At the r2SCAN level, the (100) surface of Mg2CdZn2Se5 in Imm2 (8.2 Å film) shows an electron affinity of 3.57 eV.
At the r2SCAN level, a (010)-oriented monoclinic HgZn₃Te₄ surface in Cm, no. 8 (film 6.5 angstroms in thickness) shows an electron affinity of 3.65 eV.
At the LDA level, a (010)-oriented monoclinic Ag₂HgGeS₃Se surface in Cm, no. 8 (film 15.9 angstroms in thickness) shows an electron affinity of 5.51 eV.
According to r2SCAN, a (001)-oriented monoclinic IrAsTe surface in P2₁/c, no. 14 (film 15.5 angstroms in thickness) has an electron affinity of 4.57 eV.